DFT results

Formula	Symmetry	Theory	Remark	Highest Γ-point phonon frequency [cm-1]
PbSnMg6NF	F-43m, cubic	r2SCAN	without LO-TO splitting	501